Ba₂ZrTaO₆ (Fm-3m), (1 1 0) facet, terminated by half a layer of O, with Ba₂ZrTaO₂ beneath
functional: r2SCAN meta-GGA
directionally averaged tensile surface stress: -0.6 N/m

stannite Cu₂HgGeS₄ (I-42m), Cu-on-Ge antisite defect
functional: r2SCAN with HSE06 band edges
remark: further charges may be stable
unpaired-spin count for q = 0: 1
unpaired-spin count for q = -1: 0.00
unpaired-spin count for q = -2: 1

SbP₂ (C2/m)
functional: r2SCAN+rVV10
calculated band gap Eg: 0.0 eV

hexagonal magnesium boron nitride, N-on-B antisite defect
functional: DD-RSH-CAM
trap level Et − Ev (2+/+): 1.31 eV
trap depth Ec − Et (2+/+): 2.23 eV
trap level Et − Ev (+/0): 1.39 eV
donor ionization energy (+/0): 2.15 eV
acceptor ionization energy (0/−): 3.21 eV
trap depth Ec − Et (0/−): 0.33 eV

Ag6PtF12 (R-3), (11-20) surface, ending in Ag over F, F, Ag and 2 F
functional: r2SCAN meta-GGA
directionally averaged tensile surface stress: -0.2 N/m

TaNbGaC (P6₃mc), (10-11) facet, Nb-terminated, with C beneath and, on the other side, Ga-terminated, with Nb and C beneath
functional: r2SCAN meta-GGA
average surface energy of the two slab faces: 2.29 J m⁻²
half the trace of the mean surface stress tensor (tensile positive): 2.0 N/m

L12 Pt₃Al, (1 1 0) facet, terminated by half a layer of PtAl, with 2 Pt beneath
functional: r2SCAN meta-GGA
workfunction: 5.0 eV

Rh₃Ga₅ (P-1), (0 0 1) facet, Ga-terminated, with Rh beneath
functional: r2SCAN meta-GGA
directionally averaged tensile surface stress: 2.5 N/m

CePdIn₄ (Cmcm), (0 1 0) facet, terminated by half a layer of In, with In beneath
functional: r2SCAN meta-GGA
average surface energy of the two slab faces: 0.88 J m⁻²
half the trace of the mean surface stress tensor (tensile positive): 0.9 N/m

hexagonal tungsten carbide, dilute Sc substitutional on W
functional: r2SCAN meta-GGA
enthalpy of dissolution per solute atom at saturation: 2.97 eV
solute misfit volume: 3.2 Å³ per solute atom

Li₆NBr₃ (Ibca), native Br interstitial
functional: r2SCAN with HSE06 band edges
trap level Et − Ev (+/0): 1.07 eV
donor ionization energy (+/0): 2.41 eV
acceptor ionization energy (0/−): 1.22 eV
trap depth Ec − Et (0/−): 2.27 eV

Bi3B5O12 (Pnma), Si on B's site, site 4c at 0.2 0.25 0.99
functional: r2SCAN+rVV10 with HSE06 band edges
PL band width W(300 K) for hole capture by the 0 state: 0.77 eV

Y₄Sb₃ (I-43d), (2 1 1) facet, Y-terminated, with Sb beneath
functional: r2SCAN+rVV10
workfunction: 2.6 eV

LaNiSi2 (Cmcm), (010) surface, ending in Ni over 2 Si
functional: r2SCAN meta-GGA
workfunction: 4.8 eV

zinc-blende boron nitride, S substitutional on N complexed with an interstitial H atom
functional: PBE0
remark: S_N–H_i(+2) is lower with its parts further apart
trap level Et − Ev (2+/0): 2.91 eV

Ag₂CdGeTe₂Se₂ (C2)
functional: r2SCAN+rVV10
formation energy per atom: -0.2 eV per atom

Ag2GaBO4 (I-4), interstitial O
functional: r2SCAN with HSE06 band edges
remark: further charges may be stable
unpaired-spin count for q = -1: 1

ordered Mg₀.₅Cd₀.₅GeAs₂ (I-4), Li substitutional on Cd, growth conditions most conducive to defect formation
functional: r2SCAN+rVV10 with HSE06 band edges
ΔHf (EF = E_VBM + Eg/2): 0.56 eV

marcasite-type ruthenium diantimonide, interstitial H atom, growth conditions most conducive to defect formation
functional: r2SCAN with HSE06 band edges
remark: further charges may be stable
ΔHf (EF = E_VBM + Eg/2): 1.06 eV

CuMg₂GaS₄ (I-42m), interstitial H atom
functional: r2SCAN with HSE06 band edges
0–0 transition energy for hole capture starting from charge state 0: 1.55 eV
relaxation energy E_rel (hole capture, initial charge 0): 1.10 eV

manganese metasilicate (MnSiO₃) (C2/c)
functional: r2SCAN+U
calculated band gap Eg: 3.2 eV

Cs2MnSnTe4 (Fddd), (011) surface, ending in Cs over Te, from the bulk band edges
functional: HSE06 hybrid DFT
electron affinity (EA): 2.7 eV

Ho6Ni2Sn (Immm), (100) surface, ending in Ho over Ho and Ho2Ni2Sn
functional: r2SCAN meta-GGA
directionally averaged tensile surface stress: 0.1 N/m

MgAs₄ (P4₁2₁2), Se substitutional on As, 8b site (0.02, 0.9, 0.13)
functional: r2SCAN with HSE06 band edges
unpaired-spin count for q = +1: 0.00
unpaired-spin count for q = 0: 1
unpaired-spin count for q = -1: 0.00